First-principles data

r2SCAN run on KRhZnH6 in #149 finished: nearest-neighbour bond length d(Rh–H) = 1.65 angstrom, nearest-neighbour bond length d(Zn–H) = 1.89 angstrom, nearest-neighbour bond length d(K–H) = 2.54 angstrom
r2SCAN run on MgMnRh14 in #123 finished: Rh–Rh nearest-neighbor distance = 2.67 angstrom, nearest-neighbour bond length d(Mg–Rh) = 2.69 angstrom, nearest-neighbour bond length d(Mn–Rh) = 2.69 angstrom
r2SCAN+U run on NaAgPuCl5 in #15 finished: nearest-neighbour bond length d(Ag–Cl) = 2.57 angstrom, nearest-neighbour bond length d(Na–Cl) = 2.69 angstrom, nearest-neighbour bond length d(Pu–Cl) = 2.71 angstrom
r2SCAN run on TiIr6Al5 in #71 finished: nearest-neighbour bond length d(Ir–Al) = 2.60 angstrom, nearest-neighbour bond length d(Ti–Ir) = 2.63 angstrom
r2SCAN+rVV10 run on K3Na3CuBr8 in C2/m finished: nearest-neighbour bond length d(Cu–Br) = 2.44 angstrom, nearest-neighbour bond length d(Na–Br) = 2.93 angstrom, nearest-neighbour bond length d(K–Br) = 3.18 angstrom
r2SCAN run on LiRhCd2 in #225 finished: nearest-neighbour bond length d(Li–Cd) = 2.78 angstrom, nearest-neighbour bond length d(Rh–Cd) = 2.78 angstrom
r2SCAN run on LaNbSn3 in #194 finished: nearest-neighbour bond length d(Nb–Sn) = 2.81 angstrom, nearest-neighbour bond length d(La–Sn) = 3.48 angstrom
r2SCAN+U run on Mn3O4F2 in #2 finished: nearest-neighbour bond length d(Mn–O) = 1.81 angstrom, nearest-neighbour bond length d(Mn–F) = 1.96 angstrom
r2SCAN+U+rVV10 run on Mn2I3Br in #156 finished: nearest-neighbour bond length d(Mn–Br) = 2.75 angstrom, nearest-neighbour bond length d(Mn–I) = 2.90 angstrom
r2SCAN run on YPtZnGe2 in #119 finished: Ge–Ge nearest-neighbor distance = 2.42 angstrom, nearest-neighbour bond length d(Pt–Ge) = 2.52 angstrom, nearest-neighbour bond length d(Zn–Ge) = 2.52 angstrom, nearest-neighbour bond length d(Y–Ge) = 3.14 angstrom
r2SCAN run on Zr3Rh2IrAl3 in #189 finished: nearest-neighbour bond length d(Ir–Al) = 2.54 angstrom, nearest-neighbour bond length d(Rh–Al) = 2.67 angstrom, nearest-neighbour bond length d(Zr–Rh) = 2.80 angstrom
r2SCAN+rVV10 run on C12H15ClN4O8 in #2 finished: nearest-neighbour bond length d(H–N) = 1.05 angstrom, nearest-neighbour bond length d(C–H) = 1.08 angstrom, nearest-neighbour bond length d(O–N) = 1.23 angstrom, nearest-neighbour bond length d(C–O) = 1.24 angstrom, C–C nearest-neighbor distance = 1.37 angstrom, nearest-neighbour bond length d(C–Cl) = 1.81 angstrom
r2SCAN run on Y4Rh2Ir in #166 finished: nearest-neighbour bond length d(Y–Rh) = 2.93 angstrom, nearest-neighbour bond length d(Y–Ir) = 2.94 angstrom
r2SCAN run on RbLiY2O4 in #63 finished: nearest-neighbour bond length d(Li–O) = 1.92 angstrom, nearest-neighbour bond length d(Y–O) = 2.24 angstrom, nearest-neighbour bond length d(Rb–O) = 2.91 angstrom
r2SCAN+rVV10 run on C17H13F5N2O2 in #2 finished: nearest-neighbour bond length d(H–N) = 1.02 angstrom, nearest-neighbour bond length d(C–H) = 1.08 angstrom, nearest-neighbour bond length d(C–O) = 1.23 angstrom, nearest-neighbour bond length d(C–F) = 1.32 angstrom, C–C nearest-neighbor distance = 1.38 angstrom
r2SCAN+rVV10 run on CsRbAuSb in P21/m finished: nearest-neighbour bond length d(Au–Sb) = 2.65 angstrom, nearest-neighbour bond length d(Rb–Au) = 3.63 angstrom, nearest-neighbour bond length d(Cs–Au) = 3.68 angstrom
r2SCAN run on SrIr2As2 in I4/mmm finished: nearest-neighbour bond length d(Ir–As) = 2.49 angstrom, nearest-neighbour bond length d(Sr–As) = 3.27 angstrom
r2SCAN+rVV10 run on Cu2TiSe3 in #11 finished: nearest-neighbour bond length d(Ti–Se) = 2.39 angstrom, nearest-neighbour bond length d(Cu–Se) = 2.40 angstrom
r2SCAN run on SrAg2Au10 in Fmmm finished: nearest-neighbour bond length d(Ag–Au) = 2.76 angstrom, Au–Au nearest-neighbor distance = 2.78 angstrom, nearest-neighbour bond length d(Sr–Au) = 3.30 angstrom
r2SCAN run on CrFe in #129 finished: Cr–Cr nearest-neighbor distance = 2.48 angstrom, Fe–Fe nearest-neighbor distance = 2.50 angstrom
r2SCAN+rVV10 run on AgVICl6 in #1 finished: nearest-neighbour bond length d(V–Cl) = 2.12 angstrom, nearest-neighbour bond length d(I–Cl) = 2.49 angstrom, nearest-neighbour bond length d(Ag–Cl) = 2.58 angstrom
r2SCAN+rVV10 run on RbLiPu2Br8 in #10 finished: nearest-neighbour bond length d(Li–Br) = 2.70 angstrom, nearest-neighbour bond length d(Pu–Br) = 2.81 angstrom, nearest-neighbour bond length d(Rb–Br) = 3.24 angstrom
r2SCAN run on Li14Mn2Se9 in #147 finished: nearest-neighbour bond length d(Mn–Se) = 2.52 angstrom, nearest-neighbour bond length d(Li–Se) = 2.55 angstrom
r2SCAN run on Li3U3S8 in R-3m finished: nearest-neighbour bond length d(Li–S) = 2.55 angstrom, nearest-neighbour bond length d(U–S) = 2.66 angstrom